First-principles data

Pt$_2$IrZr$_3$Sc$_2$ in Ama2, species: O2
functional: DFT-r2SCAN
energy given off on taking up O2: 12.42 eV per molecule
mass that the first step takes up as O2: 0.8 %